Computed values

vdW-DF3-opt2 predicts that rock-salt magnesium monoxide has a transverse optical phonon frequency at the Γ point of 386 cm⁻¹. In experiments on it, the zone-centre TO phonon is 398 cm⁻¹ (rock-salt).